ordered LiAl₀.₇₅Ga₀.₂₅C [P4̄3m, #215] by LDA => energy of mixing from LiGaC and LiAlC in the F-43m structure 0.990 meV/atom